DFT results

crystal & symmetry & method & remark & result \\
\hline
Cs2MgFe(CN)6 & Fm-3m, no. 225 & r²SCAN & - & highest lattice vibrational frequency 2199 cm⁻¹; first moment of the normalized phonon density of states 530 cm⁻¹; Debye characteristic temperature from the first moment of the phonon spectrum 1016 K; widest gap in the phonon density of states 1488 cm⁻¹; zero-point vibrational energy (ZPVE) 98.5 meV/atom; cV(298 K) 0.563 J g⁻¹ K⁻¹ \\
Ti3Si2 & P4/mbm, no. 127 & r²SCAN & - & highest lattice vibrational frequency 463 cm⁻¹; first moment of the normalized phonon density of states 277 cm⁻¹; Debye characteristic temperature from the first moment of the phonon spectrum 531 K; widest gap in the phonon density of states 36 cm⁻¹; zero-point vibrational energy (ZPVE) 51.5 meV/atom; cV(298 K) 0.534 J g⁻¹ K⁻¹ \\
CuAuIn2S4 & Fmm2, no. 42 & r²SCAN & - & highest lattice vibrational frequency 358 cm⁻¹; first moment of the normalized phonon density of states 180 cm⁻¹; Debye characteristic temperature from the first moment of the phonon spectrum 346 K; widest gap in the phonon density of states 75 cm⁻¹; zero-point vibrational energy (ZPVE) 33.5 meV/atom; cV(298 K) 0.297 J g⁻¹ K⁻¹ \\
MnTiGeO6 & P4_2nm, no. 102 & r²SCAN+U & - & highest lattice vibrational frequency 818 cm⁻¹; first moment of the normalized phonon density of states 425 cm⁻¹; Debye characteristic temperature from the first moment of the phonon spectrum 815 K; widest gap in the phonon density of states 0 cm⁻¹; zero-point vibrational energy (ZPVE) 79.0 meV/atom; cV(298 K) 0.582 J g⁻¹ K⁻¹ \\
YScSe3 & R3, no. 146 & r²SCAN+rVV10 & - & highest lattice vibrational frequency 299 cm⁻¹; frequency of the uppermost LO branch as q → 0 296 cm⁻¹; first moment of the normalized phonon density of states 151 cm⁻¹; Debye characteristic temperature from the first moment of the phonon spectrum 290 K; widest gap in the phonon density of states 0 cm⁻¹; zero-point vibrational energy (ZPVE) 28.1 meV/atom \\
RuAsO4 & I4_1md, no. 109 & r²SCAN & may be too low, without LO-TO splitting & highest lattice vibrational frequency 810 cm⁻¹ \\
BaY2O4 & Pnma, no. 62 & r²SCAN & - & highest lattice vibrational frequency 583 cm⁻¹; frequency of the uppermost LO branch as q → 0 583 cm⁻¹; first moment of the normalized phonon density of states 275 cm⁻¹; Debye characteristic temperature from the first moment of the phonon spectrum 527 K; widest gap in the phonon density of states 23 cm⁻¹; zero-point vibrational energy (ZPVE) 51.1 meV/atom \\
ZnSi64 & P-43m, no. 215 & r²SCAN & may be too low, without LO-TO splitting & highest lattice vibrational frequency 510 cm⁻¹ \\